Calculated properties

At the r2SCAN on HSE06 geometries level, a fluorine substitutional on carbon next to a phosphorus substitutional on carbon in 4H-silicon carbide [No. 186] (4H polytype, charge +1, spin 1/2, on the quasi-cubic site of C and the quasi-cubic site of C, about C1 symmetry, nucleus: C with 4 Si at 1.87 to 1.89 Å, 4.98 Å from the atom with the most spin) (remark: in a test radical the isotropic part was over 25% off the all-electron value) shows an A_iso(¹³C) of 31.0 MHz and a ¹³C anisotropic hyperfine parameter b (A∥ = a + 2b) of 2.53 MHz. According to r2SCAN on HSE06 geometries, W on C's site in C [Fd-3m] (charge -1, spin 1/2, about D2d symmetry, nucleus: C with 4 C at 1.54 to 1.56 Å, 2.96 Å from the atom with the most spin, mean of 4 alike) (remark: in a test radical the isotropic part was over 25% off the all-electron value) has an A_iso(¹³C) of 3.19 MHz and a ¹³C anisotropic hyperfine parameter b (A∥ = a + 2b) of 0.73 MHz.